Simulation summary

compound; symmetry; system; functional; result
ordered CsTa₀.₂₅Nb₀.₇₅N₂; P-4, tetragonal; -; r²SCAN; "unit-cell parameter a 6.210 Å; unit cell dimension c 8.826 Å; crystallographic density D_x 5.384 g/cc; average nearest-neighbor distance 2.290 Å"
YGaI₂Cl₂; P-1, triclinic; +2% (001) biaxial strain; r²SCAN+rVV10; "unit-cell parameter a 7.970 Å; lattice parameter b 8.201 Å; unit cell dimension c 8.352 Å; crystallographic density D_x 3.737 g/cc; average nearest-neighbor distance 2.819 Å; min. Ga–1NN distance 2.932 Å"
YZnPb; P63/mmc; -0.75% biaxial strain in the (11-20) plane; r²SCAN; "unit-cell parameter a 4.508 Å; unit cell dimension c 16.17 Å; crystallographic density D_x 8.388 g/cc; average nearest-neighbor distance 2.837 Å; min. Zn–1NN distance 2.717 Å; longest center-to-vertex distance in the Zn coordination polyhedron 2.947 Å"
Mn₂Pd₁₂BiSb; I4/mmm, tetragonal; FM ordering; r²SCAN; "unit-cell parameter a 5.656 Å; unit cell dimension c 15.85 Å; crystallographic density D_x 11.25 g/cc; average nearest-neighbor distance 2.782 Å"